{"compound": "NH₂⁺ + P(NH₂)₂ + 2e⁻ fragmentation channel of gas-phase P(NH₂)₃ under electron impact", "method": "ωB97M-V//ωB97X-D3(BJ)", "remark": "not checked against measurements", "thermodynamic threshold (T = 0 K) [eV]": 14.65}
{"compound": "atomic F adsorbed on Mo(321)", "method": "detailed balance with unit sticking on optB88-vdW//rev-vdW-DF2", "remark": "the same calculation in rev-vdW-DF2 missed its lab check on binding energies", "log10 of the desorption rate constant in s⁻¹ at 200 °C": -46.6, "log10 of the desorption rate constant in s⁻¹ at 300 °C": -35.9, "log10 of the desorption rate constant in s⁻¹ at 400 °C": -28.4}
{"compound": "CHCHCHCCCO on Ru(101̄1)", "method": "r2SCAN+rVV10//rev-vdW-DF2", "remark": "the same calculation in rev-vdW-DF2 missed its lab check", "E_form (ref. CH₄(g), H₂O(g), H₂(g)) [eV]": 6.25}
{"compound": "amorphous In-Ga-Zn oxide (In:Ga:Zn = 4:1:1)", "system": "Zn atom (bonded to 5 O; 3.37 Å from the defect) at interstitial H (charge +1; as a hydroxyl; nearest metals Zn at 2.4 Å, In at 2.5 Å, In at 2.6 Å, In at 2.7 Å and In at 2.7 Å)", "method": "HSE06 on r2SCAN geometries", "remark": "such values missed their lab check; a learned potential made the glass", "⁶⁷Zn quadrupole coupling C_Q (eQV_zz/h) [MHz]": 41.0}
{"compound": "cleavage of iodine from surface-bound SiCl₂I, with SiCl₂ and I both staying adsorbed, on TaSi₂(101̄2) terminated by silicon", "method": "harmonic transition-state theory on r2SCAN+rVV10//rev-vdW-DF2", "remark": "the same calculation in rev-vdW-DF2 missed its lab check on barriers; the surface itself rearranges", "base-10 logarithm of the per-site reverse rate constant in s⁻¹ at 300 °C and unit coverages": 8.1}
{"compound": "oxidative attack of H₂O₂ together with HCl on the Si–Si bond of the silicon model cluster Si(SiH₃)F₂-SiH₃ in water", "system": "extra explicit H2O: 3, etchant: 1 M and preassociated, oxidation: multistep", "method": "r2SCAN-D4/SMD//B3LYP-D4", "remark": "this method missed its lab check", "ΔGRC relative to isolated reactants (T = 25 °C) [kJ/mol]": 21.9, "ΔG of the adduct intermediate with respect to the separate reactants at 25 °C [kJ/mol]": 42.3, "Gibbs free energy change from the separate reactants to transition state 2 (Si–O bond formation, Si–Si and O–O bond rupture, H transfer) at 25 °C [kJ/mol]": 40.2, "G_rel of the product complex (25 °C, reference: infinitely separated reactants) [kJ/mol]": -530.8}
{"compound": "added B atom in a-Ta₃₆Si₁₄N₅₀", "system": "initial guess: largest voids, structure relaxed, mean across sites", "method": "RPBE on r2SCAN geometries", "remark": "not checked against measurements; a learned potential made the glass; the glass settled further at some sites", "insertion energy relative to bulk B [eV]": 0.04}
{"compound": "CHNH* dissociation to CNH* + H* on the (110) face of the γ phase of TiAl, Al-terminated", "method": "rev-vdW-DF2", "remark": "this method missed its lab check", "intrinsic activation energy of the surface step, from the adsorbed reactant [eV]": 0.28}